Simulation summary

Task: estimate the r²SCAN with semicore states result for an O atom (bonded to 1 In and 2 Ga at 1.81 to 2.22 Å) in non-crystalline In-Ga oxide of metal composition In:Ga = 1:5 (melt-quench model no. 3, without defects) (remark: such values missed their lab check; a learned potential made the glass).
Answer: ¹⁷O quadrupole coupling constant (C_Q) -1.61 MHz

Q: What does LAK on r²SCAN geometries give for an O atom (bonded to 4 In; 3.60 Å from the defect) at an O vacancy (charge 0; the missing O was bonded to 3 In and 1 Zn; nearest metals In at 2.0 Å, In at 2.2 Å, In at 2.5 Å, Zn at 3.3 Å and In at 3.5 Å) in amorphous In-Zn oxide (In:Zn = 5:1) (remark: such values missed their lab check; a learned potential made the glass; it may ionize in a larger cell)?
A: The ¹⁷O quadrupole coupling constant (C_Q) is 1.85 MHz.